DFT results

r2SCAN run on trigonal Al1 La1 Si2 [P-3m1] finished: elongation of the equilibrium shape = 1, flatness of the equilibrium shape = 1.017, share of the equilibrium shape on its main form of face = 54 %, mean surface energy of the equilibrium shape = 0.84 J/m², formation energy of a 5 nm particle = -0.413 eV per atom, sphericity of the equilibrium shape = 0.91
r2SCAN run on tetragonal Ba1 Ir2 Zn2 [I4/mmm] finished: shear modulus = 43 GPa, Young's modulus = 114 GPa
RPBE run on tetragonal Ge1 Pd3(211) surface [I4/mcm] finished: work function = 4.55 eV
HSE06 run on clinopyroxene CaZnGe2O6 [C2/c] finished: magnetic moment = 0.00 μB per atom
a learned potential run on tetragonal Fe1 Pd8 [I4/mmm] finished: cost of the cheapest exchange of two atoms by a learned potential, in cells that it relaxed and DFT didn't = 0.27 eV, height of the lowest other order in the smallest cells, or in any if it lies clearly below the crystal, by a learned potential, in cells that it relaxed and DFT didn't = 4 meV per atom
r2SCAN run on cubic Al2 Co1 [Fd-3m], F interstitial (F_i) finished: binding energy of one added F atom = 2.15 eV, volume that one added F atom takes up = 8.7 Å³, change of the cell's net moment with one F atom added = 0.00 μB
r2SCAN+rVV10 run on Tb4Rh7Sb6 [Im-3m] finished: formation energy = -0.99 eV per atom
r2SCAN run on TcCo5Al2 [I4/mmm] finished: formation energy = -0.18 eV per atom